Calculated properties

In-Ga-Zn oxide (amorphous, 4:2:3 metal atomic ratio), O atom (bonded to 2 In, 1 Ga and 1 Zn; 3.08 Å from the defect) at an O vacancy (charge 0; the missing O was bonded to 1 In, 1 Ga and 2 Zn; nearest metals Ga at 1.5 Å, Zn at 1.7 Å, Zn at 2.1 Å, In at 2.4 Å and Zn at 3.4 Å) | HSE06 on r2SCAN geometries (remark: such values missed their lab check; a learned potential made the glass; the sign means little, as η is near 1) | ¹⁷O quadrupole coupling C_Q (eQV_zz/h): 2.36 MHz
aqueous conversion of [Zr(C2H3O2)(OH)(H2O)5]²⁺ (dodecahedral, singlet, ligand bound by 2 carboxyl O) to [Zr(C2H3O2)(OH)(H2O)6]²⁺ (dodecahedral, singlet, ligand bound by 1 carboxyl O), balanced by liquid water; ligand, in any protonation state: acetate | LC-ωPBE-D3(BJ)/SMD//B3LYP-D4 with no outer waters (remark: not checked against measurements) | standard-state Gibbs free energy change (25 °C): 22.6 kJ mol⁻¹